{"compound": "La2NiPdO6", "space_group": "C2/m", "method": "r2SCAN+U", "mean Bader charge (La) [e]": 2.16, "mean Bader charge (Ni) [e]": 1.36, "mean Bader charge (Pd) [e]": 1.43, "mean Bader charge (O) [e]": -1.19}
{"compound": "LiSrLa3FeO8", "space_group": "Amm2", "method": "r2SCAN+U", "hole mass (along c) [m_e]": 3.1, "hole mass (along b) [m_e]": 5.6, "hole mass (along a) [m_e]": 11}
{"compound": "Ca2PdP3", "space_group": "P21/c", "method": "r²SCAN", "volume [Å³ per atom]": 20.2}
{"compound": "MnPd6Au2", "space_group": "P-1", "method": "r²SCAN", "nearest neighbours (Mn–Pd) [Å]": 2.76, "nearest neighbours (Pd–Pd) [Å]": 2.77, "nearest neighbours (Pd–Au) [Å]": 2.78}
{"compound": "SrFe4O8", "space_group": "P-1", "method": "r2SCAN+U shifted to the HSE06 gap", "refractive index at 589 nm (at 25° from c)": 1.96, "refractive index at 589 nm (at 53° from a)": 2.33, "refractive index at 589 nm (at 29° from b)": 2.84}
{"compound": "CaPtO3", "space_group": "P6322", "method": "HSE06", "calculated band gap [eV]": 3.78}
{"compound": "Ni3CuAl2", "space_group": "Cmmm", "method": "r²SCAN", "electrons per atom (filled shells, Ni 3d)": 8.9, "band centre from the Fermi level (filled shells, Ni 3d) [eV]": -1.98, "electrons per atom (filled shells, Cu 3d)": 9.7, "band centre from the Fermi level (filled shells, Cu 3d) [eV]": -3.60, "electrons per atom (filled shells, Al 3p)": 2.4, "band centre from the Fermi level (filled shells, Al 3p) [eV]": -4.46}
{"compound": "YSe2", "space_group": "Immm", "method": "r2SCAN+rVV10", "electron density of states mass [m_e]": 2.0, "effective density of conduction states at 300 K [per cm³]": 7.4e+19, "distance to the next conduction band [eV]": 1.01, "hole mass [m_e]": 0.44, "hole density of states mass [m_e]": 0.62, "effective density of valence states at 300 K [per cm³]": 1.2e+19}